Computed values

Q: What does HSE06 hybrid DFT give for V_O near the HfO2/GaN(0001) interface (1.9 Å into amorphous HfO2 from interface 2 (N face, (000-1), of GaN), site bonded to 2 Hf) (remark: one site in one model; one charge is only metastable; the glass itself may hold the carrier; this method missed its lab check; includes rebonding)?
A: The vertical trap level above EV of GaN, charge state -2 → -1 is 2.79 eV, the relaxation energy after the vertical transition from charge -2 to -1 is 1.06 eV and the configuration coordinate displacement ΔQ for the -1/-2 transition is 6.2 amu^½ Å.